Computed values

crystal	symmetry	system	method	E_g used (HSE06+SOC) [eV]
ordered CdSiAs0.5P1.5	C2, monoclinic	-	r2SCAN's bands fitted to HSE06's (with spin-orbit coupling)	1.90
CuAuGaAlTe4	I-4	temperature: 900, bands: hse06, carriers: holes, doping: 19	r2SCAN's bands fitted to HSE06's (with spin-orbit coupling)	1.00
BaGe2As2	P42mc, tetragonal	temperature: 300, bands: hse06, carriers: holes, doping: 19	r2SCAN's bands fitted to HSE06's (with spin-orbit coupling)	0.70
ordered TlSe0.5S0.5	Fmmm, orthorhombic	temperature: 600, bands: hse06, carriers: holes, doping: 19	r2SCAN's bands fitted to HSE06's (with spin-orbit coupling)	0.66